Calculated properties

We ran r²SCAN on r²SCAN+rVV10 geometries on a C atom (bonded to 2 C and F) of intact adsorbed hexafluorobutadiene on HfO<sub>2</sub>(-111) (monoclinic, hydroxylated, 2.3 terminal OH nm⁻² + 2.3 bridging OH nm⁻²) (adsorbate coverage of 0.76 per nm²) (remark: a bond of the surface opens) and found that its net Bader charge of the carbon atom in the ground state is 0.81 e, its Bader atomic charge q(C) in the core-hole final state, hole charge counted is -0.51 e and its increase in the adsorbate's Bader electron population with the core hole (an overestimate of the charge transfer) is 0.19.
We ran B2GP-PLYP-D3(BJ)//ωB97X-D3(BJ) on the gas-phase dissociative electron attachment e⁻ + TaCl4(NHMe) → TaCl4 + NHMe⁻ (remark: not checked against measurements) and found that its 0 K thermochemical threshold energy is 3.24 eV.
When *Mo(CH<sub>2</sub>CHCH<sub>2</sub>) → *Mo + *CH<sub>2</sub>CHCH<sub>2</sub> on Mo(321) is calculated with r²SCAN+rVV10//rev-vdW-DF2 (remark: the same calculation in rev-vdW-DF2 missed its lab check; the barrier may be too low, as DFT didn't follow the whole path), the forward activation barrier from the adsorbed reactant is 0.63 eV.
We ran r²SCAN ΔSCF on an O atom (neighbours Ga at 1.83 Å (which has 4 O), Zn at 1.95 Å (4 O), Zn at 1.98 Å (4 O); 2.85 Å from the defect) at an O vacancy holding one H (charge -1; as H on metal; the missing O was bonded to 1 In, 2 Ga and 1 Zn; nearest metals Zn at 1.5 Å, Ga at 1.8 Å, Ga at 2.1 Å, Zn at 2.6 Å and In at 3.6 Å) in amorphous mixed oxide of indium, gallium and zinc in the atomic proportions 2:3:1 (remark: not checked against measurements; a learned potential made the glass; metals trap two of the electrons, and in HSE06 such forms are almost never as stable as charge +1; without the cell's charged background, about 0.2 eV higher per unit of positive charge) and found that its O 1s core-level shift (CLS) from the mean O binding energy in the pristine film is -0.41 eV.
We ran r2SCAN on interstitial Mo in a-C:H (36 at.% H) (electron chemical potential at midgap) (remark: not checked against measurements; the glass is a bond-switching model; no lower charge was tried; an electronic state is unsure) and found that its energetically favored charge state is 0.00 e.
When MoO2Cl2 adsorbed on Ru(0001) with O adatoms occupying 25% of the hcp hollow sites in a (2×2) array (supercell area of 1.01 nm²) is calculated with transition-state theory on rev-vdW-DF2//r²SCAN+rVV10 (remark: not checked against measurements), the activation energy of non-dissociative desorption at 250 °C (Arrhenius) is 1.89 eV, the decadic logarithm of the molecular desorption rate constant in s⁻¹ at 150 °C is -4.7, the decadic logarithm of the molecular desorption rate constant in s⁻¹ at 250 °C is -0.4, the decadic logarithm of the molecular desorption rate constant in s⁻¹ at 350 °C is 2.5 and the decadic logarithm of the molecular desorption rate constant in s⁻¹ at 450 °C is 4.6.
We ran r²SCAN+rVV10 on wurtzite GaN with Be on 12.5% of the cation sites and Sn on 12.5% of the cation sites (stress-free, one quasi-random Ga36Be6Sn6N48 cell, single domain) and found that its piezoelectric tensor component e33 at fixed internal coordinates is -0.79 C m⁻², its ion-relaxation contribution to e33 is 1.68 C m⁻² and its C33 (clamped-ion) is 452 GPa.
We ran RPBE + transition-state theory with r²SCAN vibrations on Hf on Al's site paired with one Al vacancy in HfAl (Cmcm) (remark: the same calculation in r2SCAN missed its lab check on diffusion in compounds) and found that its base-10 logarithm of the a-axis defect diffusivity in cm²/s at 300 °C is -13.3.
When a free-standing (011) slab of polar orthorhombic (Pca21) ZrO<sub>2</sub> with 8 cation layers (polar direction [001], N substituting for lattice O (positive face) and adsorbed H⁺ (negative face), each at 1 per 38 Å² cell) is calculated with HSE06 on r²SCAN+rVV10 geometries (remark: not checked against measurements; sensitive to the arrangement of H; the k-mesh can miss a band edge), the IP of the P+ surface is 6.49 eV, the ionisation potential at the negatively polarised face is 6.22 eV, the electron affinity E<sub>vac</sub> − E<sub>C</sub> on the side with positive bound polarization charge is 1.83 eV, the EA (negative polar face) is 1.57 eV and the computed bandgap energy (counting any surface states) is 4.7 eV.
When the Ni vacancy on Ni/Si-terminated δ-Ni2Si(101) (most stable termination, unreconstructed) is calculated with r2SCAN (remark: not checked against measurements), the E<sub>f</sub>,eff (300 °C, stoichiometric bulk reference) is 0.35 eV.
We ran ωB97M-V//ωB97X-D3(BJ) on the dissociation of LuCl<sub>2</sub>⁻ into LuCl⁻ and Cl in the gas phase (remark: not checked against measurements) and found that its reaction energy for dissociation at 0 K is 5.98 eV.
When an O vacancy near the interface of SiO2 on the polar faces of 4H-SiC (0.9 Å into the amorphous SiO2 from interface 1, the Si face, (0001), of 4H-SiC against SiO2, at a site bonded to 2 Si, Fermi level at the VBM of 4H-SiC, against O2 molecules) is calculated with HSE06 (remark: one site in one model; not checked against measurements), the formation energy for a defect charge of +2 is 4.81 eV, the formation energy for a defect charge of +1 is 5.75 eV and the formation energy for a defect charge of 0 is 5.51 eV.
When the Si-N cleavage reaction in silicon nitride wet etching by aqueous H<sub>2</sub>PO<sub>4</sub>⁻ (model cluster Si(NH<sub>2</sub>)<sub>3</sub>-NH<sub>2</sub>) (3 added explicit waters, c(etchant) = 1 mol/L, along the associative path) is calculated with ωB97M-V/SMD//B3LYP-D4 (remark: this method missed its lab check), the relative Gibbs energy of the pre-reactive complex (25 °C, separated reactants as zero) is 8.4 kJ mol⁻¹, the G(TS1) − G(separated reactants) for Si–O formation at 25 °C is 31.1 kJ mol⁻¹, the G<sub>rel</sub> of the 1st intermediate (adduct, T = 25 °C, referenced to separated reactants) is -18.7 kJ mol⁻¹, the Gibbs energy ΔG of the 2nd intermediate (addition complex) relative to the infinitely separated reactants at 25 °C is -20.0 kJ mol⁻¹, the ΔG(isolated reactants → transition state 2) for cleavage of the Si–N bond at 25 °C is -12.7 kJ mol⁻¹ and the Gibbs energy ΔG of the post-reactive complex relative to the reactants at infinite separation (25 °C) is -86.1 kJ mol⁻¹.
We ran PBE0-D3(BJ)//ωB97X-D3(BJ) on the gas-phase dissociative electron attachment e⁻ + SnCl3(OtBu) → SnCl2(OtBu) + Cl⁻ (remark: not checked against measurements) and found that its 0 K thermochemical threshold energy is 0.01 eV.
When a random distribution of Si on the Ir sublattice of IrSi (Pnma) (concentration 6% on the iridium sublattice, 3.0 per 100 sites overall, frozen ions, orientationally averaged) is calculated with PBEsol + Kubo-Greenwood (remark: not checked against measurements; part may come from the host's own distortion; a cell changed shape, which a film might not allow), the residual electrical resistivity is 137 micro-ohm cm and the specific residual resistivity of the defects ρ<sub>0</sub>/c is 46 μΩ cm per % of sites.
When cleavage through a sheet of Ag on Cu sites in the (111) plane of Cu (Fm-3m) (4.52 Ag per nm² or 1 per 4 primitive cells of the plane, neutral cell, cut between atomic planes 2.06 Å apart) is calculated with r²SCAN+rVV10 on r²SCAN geometries (remark: the same calculation in r2SCAN missed its lab check), the change in relaxed work of separation per Ag atom (bulk-to-surface segregation energy, negative if embrittling) is -0.55 eV and the relative shift of the relaxed separation work from the pure-crystal value is -10.8 %.
When the band of the antisymmetric N-H stretch of NH2 bonded to Si (2 modes per cell) at the reacting site after the step N-H* + Hf(NEtMe)4 → N-Hf(NEtMe)3* + HNEtMe on β-Si<sub>3</sub>N<sub>4</sub>(0001) with 6.0 NH<sub>2</sub>/nm² and 6.0 NH/nm² (simulation cell of 1.5 nm²) is calculated with PBEsol (remark: the product may have lower forms), the average bond length for the stretching mode is 1.023 Å.
We ran r2SCAN on a Zn atom (bonded to 5 O at 1.96 to 2.32 Å) in amorphous InZnO_x (In/Zn = 1/2) (defect-free, melt-quenched sample 1) (remark: such values missed their lab check; a learned potential made the glass) and found that its QCC C_Q for Zn-67 is -19.7 MHz and its electric field gradient asymmetry parameter is 0.30.
When the reaction Mo(C6H6)(C6H6·H)* + H2 → MoH(C6H6)* + C6H6·H2 on amorphous SiO2 with 4.1 OH per nm², carrying the product of O-H* + Mo(C6H6)2 → O-Mo(C6H6)(C6H6·H)* (supercell area of 1.45 nm²) is calculated with ωB97M-V//r²SCAN+rVV10 (remark: not checked against measurements; a lower path may exist; one patch of a glass that a learned potential made; the precursor's own reaction is doubtful; the saddle covers only part of the step; the slab has a lower form), the E<sub>a</sub> from the adsorbed state is 1.00 eV and the energy of the transition state with respect to the separated reactants is 0.89 eV.
We ran ωB97M-V//r²SCAN+rVV10 on the reaction ZrI3* + F* + HI(g) → ZrI4* + HF(g) at a top Zr atom (originally bonded to 6 F) on (100) face of β-ZrF<sub>4</sub> (cell area 1.54 nm²) (remark: not checked against measurements) and found that its reaction energy for uptake of the ligand is 1.23 eV.
When an O atom (neighbours Ga at 1.84 Å (which has 4 O), Zn at 2.00 Å (4 O), Zn at 2.10 Å (5 O), Zn at 2.22 Å (5 O)) in amorphous InGaZnO4 (defect-free, quenched sample 5, 1 eV broadening, energy scale calibrated to ZnO's measured peak) is calculated with LAK with a full core hole on r²SCAN geometries (remark: not checked against measurements; a learned potential made the glass), the X-ray absorption cross-section σ at O K-edge peak 1 of 3 is 1.34 Mb, the cross section at the 2nd of 3 maxima in the O K-edge NEXAFS is 0.50 Mb and the oxygen K-edge X-ray absorption cross section at peak 3 of 3 is 0.39 Mb.
When an In atom (with a share of the trapped electrons; neighbours O at 2.08, 2.11, 2.21 and 2.27 Å; nearest metal In at 3.03 Å; 2.26 Å from the defect) at an O vacancy holding one H (charge -1; as H on metal; the missing O was bonded to 2 In and 1 Ga; nearest metals In at 1.9 Å, Ga at 2.1 Å, In at 2.3 Å, Zn at 2.7 Å and Zn at 3.2 Å) in amorphous mixed oxide of indium, gallium and zinc in the atomic proportions 2:1:1 is calculated with HSE06 ΔSCF on r²SCAN geometries (remark: not checked against measurements; a learned potential made the glass; it may ionize in a larger cell; metals trap two of the electrons, and in HSE06 such forms are almost never as stable as charge +1; without the cell's charged background, about 0.2 eV higher per unit of positive charge), the In 3d core-level shift (CLS) from the mean In binding energy in the pristine film is -0.67 eV.
We ran scalar-relativistic r²SCAN on an isolated pair of neutral K and Bi atoms (lowest electronic state found, positive if the Bi end is positive) and found that its electric dipole moment at an internuclear distance of 1.3 Å is -6.31 D, its electric dipole moment at an internuclear distance of 1.4 Å is -6.46 D, its electric dipole moment at an internuclear distance of 1.5 Å is -6.48 D, its electric dipole moment at an internuclear distance of 1.6 Å is -6.44 D, its electric dipole moment at an internuclear distance of 1.8 Å is -6.41 D and its electric dipole moment at an internuclear distance of 2 Å is -6.52 D.
When a Si vacancy defect near the (110) Si/SiO<sub>2</sub> interface (depth 6.7 Å in Si (interface 1), site coordinated by 4 Si) is calculated with HISS (remark: one site in one model; a nearby site is lower; a lower state of another sort isn't counted; the same calculation in HSE06 missed its lab check), the effective correlation energy U_eff at charge state +1 is 0.66 eV and the effective correlation energy U_eff at charge state -1 is 0.52 eV.